Calculated properties

The silicon recoil atom in ordered Si0.5Ge0.5 (space group F-43m, No. 216) (primary knock-on atom with 4 bonds to Ge, initial velocity along [0.34 0.92 -1], 49° from head-on with a bonded neighbor, aimed 1.0 Å wide of the Si atom 3.8 Å ahead, 144-atom system at 0 K) was studied in PBEsol molecular dynamics (remark: not checked against measurements), where its threshold displacement energy (for any lasting damage) equals 15.0 eV.
The silicon recoil atom in Si (space group Fd-3m, No. 227) (primary knock-on atom with 4 bonds to Si, directed along [1 0.28 0.54], 26° from head-on with a bonded neighbor, aimed 1.0 Å wide of the Si atom 2.1 Å ahead, 144-atom system at 0 K) was studied in r2SCAN molecular dynamics (remark: not checked against measurements; may be too low, as the damage wasn't relaxed), where its threshold displacement energy (for any lasting damage) equals 19.7 eV and its threshold displacement energy (for a Frenkel pair, not necessarily of the struck atom) equals 19.7 eV.
The oxygen recoil atom in MgO (space group Fm-3m, No. 225) (PKA bonded to 6 Mg, 184-atom supercell, T = 0 K, recoil about 3° off [211] and 33° from the direction to a bonded neighbor, impact parameter 1.1 Å with the Mg atom 1.8 Å ahead) was studied in r2SCAN molecular dynamics (remark: this method missed its lab check in oxides; the pseudopotentials are a few % off in the closest collision), where its threshold displacement energy (for any lasting damage) equals 70.8 eV and its threshold displacement energy (for a Frenkel pair, not necessarily of the struck atom) equals 70.8 eV.
Within r2SCAN molecular dynamics, a recoiling C atom in C (space group Fd-3m) (bonded to 4 C, 184-atom cell at 0 K, kicked about 3° off [100], 52° from pointing at a bonded neighbour, on a line that passes 0.2 Å from the C atom 3.5 Å ahead) (remark: not checked against measurements) is found to have a threshold displacement energy (for any lasting damage) of 31.1 eV and a threshold displacement energy (for a Frenkel pair, not necessarily of the struck atom) of 31.1 eV.